First-principles data

Q: What does r2SCAN+U+rVV10 give for monoclinic CoCu2SbO5 (space group #14)?
A: The computed bandgap energy is 0.63 eV.

Task: estimate the r²SCAN result for orthorhombic CuZrSc2 (space group #63).
Answer: elastic shear modulus 27 GPa and Young's modulus (Y) 72 GPa

Task: estimate the r²SCAN result for orthorhombic Mn4LuSi3 (space group #63).
Answer: K_0 106 GPa

Task: estimate the r²SCAN result for cubic Mn3Ti3N (space group #227).
Answer: maximum atomic magnetic moment μ_max 2.67 μB, J_s 0.14 T, Fermi-level spin polarization magnitude 40 % and FM stabilisation energy against the most favourable competing order -41 meV per magnetic atom